Simulation summary

formula	case	theory	remark	net Ru growth per cycle (100 °C) [atoms/nm²]
thermal ALD of Ru on Ru(10-15) using Ru(Me-amd)2(CO)2 and SiH4	doses: 10 Pa for 2 s then 100 Pa for 10 s, with 5 s purges, Me-amd: N,N'-dimethylacetamidinate	a mean-field microkinetic model on rev-vdW-DF2 (worse than guessing on published processes)	this model missed its lab check; every site acts as a step edge in the model; the precursor already loosens a ligand as it lands; the model has no sink for the precursor's carbon, so any that stays limits growth; saturation is unsure, as dense layers rebuild the surface; no growth of Ru, with solid Si3N4 favoured; that may be false, as this functional puts deposition too far uphill; not yet steady	0.14